First-principles data

Compound, System, Method, Remark, Shortest edge of the pseudocubic cell [Å], Middle edge of the pseudocubic cell [Å], Longest edge of the pseudocubic cell [Å]
"tetragonal ZrO2:Sc,V (P42/nmc, 3.12% Sc and 3.12% V relative to all cations)", "fully relaxed, single Zr30ScVO64 SQS", DFT (PBEsol), not checked against measurements, 5.068, 5.069, 5.168
"Pca2₁ ZrO2 with 6.25% Al on cation sites, compensated by vacancies on 1.56% of O sites", "epitaxial constraint: polar phase (111), biaxial strain +1%, orientation of lowest energy for this phase, 1 SQS, Zr30Al2O63", DFT (r2SCAN), not checked against measurements, 5.067, 5.087, 5.307